We ran DD-PBE0 on HSE06 geometries on the (Li<sub>i</sub> + In<sub>Hf</sub>) complex in monoclinic HfO<sub>2</sub> (P2<sub>1</sub>/c, No. 14) (charge -1, spin 1/2, about C1 symmetry, nucleus: Hf with 7 O at 2.08 to 2.24 Å, 3.23 Å from the atom with the most spin) (remark: hardly checked against measurements for such a metal; this charge is never the stable one; the orbital term is left out, and may be large; the isotropic part lacks core polarization) and found that its isotropic component of the ¹⁷⁷Hf hyperfine tensor is -17.9 MHz and its ¹⁷⁷Hf anisotropic hyperfine parameter b (A∥ = a + 2b) is 5.36 MHz.